Computed values

| Compound | Theory | Volume [Å³ per atom] |
|---|---|---|
| CuPt-ordered GaAlAs2 | DFT (r2SCAN) | 22.8 |